DFT results

- Sb in Si(001) in the presence of H (Δμ = −0.47 eV): VASP (PBE) surface energy γ 0.742 J/m², clearing chemical potential -0.947 eV, avg. surface stress 0.485 N/m, phase-boundary distance 0.35 eV, segregation energy ΔE<sub>seg</sub> -1.50 eV
- Si incorporated in Ge(001) at ε = −1% under Sb exposure with Δμ(Sb) = −0.05 eV: our DFT code (LDA) surface energy γ 0.433 J/m², avg. surface stress 0.187 N/m, phase-boundary distance 0.62 eV, segregation energy ΔE<sub>seg</sub> 0.0571 eV